First-principles data

orthorhombic palladium monogermanide(110), 7.6 Å slab / HSE06 hybrid DFT (remark: doubtful) / density of states within about 0.2 eV of the Fermi energy 0.322 states/eV per atom
Ga3N2P (space group Imm2, no. 44), Si_{P} center, 1/5 substitution / r2SCAN meta-GGA / calculated max. energy gap near E_F 1.326 eV / calculated energy separation between the highest filled and lowest empty states 0.000 eV
NbCo2B2 (space group Cmc21), (010) surface, 19.0 Å film / r2SCAN meta-GGA / density of states within about 0.2 eV of the Fermi energy 0.674 states/eV per atom
LaBS3(100) (space group P2_1/m, no. 11), 20.1 Å slab / r2SCAN meta-GGA / surface energy σ 0.26 J/m2
Ga2B5N6P (space group R3m, no. 160) / r2SCAN+SOC / density of states within about 0.4 eV of the Fermi energy 0.032 states/eV per atom
Sc2ZrZn (space group P4/mmm, no. 123), V_{Zn}^0 center, 32-atom simulation cell, with respect to the elemental phases / r2SCAN+SOC (remark: doubtful: it includes the strain energy of another functional's geometry) / defect formation enthalpy ΔH_f 1.65 eV
CrPt2Al (space group P4/mmm, no. 123), Cr_{Pt}^0 center, 32-atom simulation cell, with respect to the elemental phases / SevenNet-l3i5 (machine-learned potential) / defect formation enthalpy ΔH_f 0.94 eV
Ag4Al5(100) (space group I4/mmm, no. 139), 17.1 Å slab / DFT (PBEsol) (remark: doubtful) / density of states within about 0.2 eV of the Fermi energy 0.357 states/eV per atom